Calculated properties

[PBEsol] Co2MnNiB2 (Fmm2, orthorhombic): longitudinal sound velocity v_l (polycrystalline) = 6.991 km s⁻¹, v_t (polycrystal) = 3.680 km s⁻¹, elastic Debye temperature θ_D = 596.8 K
[PET-OMat-S (machine-learned potential)] Na2Ag2ThS4 (C2/m, monoclinic) (remark: without LO-TO splitting): highest-frequency Γ mode without LO–TO splitting = 279 1/cm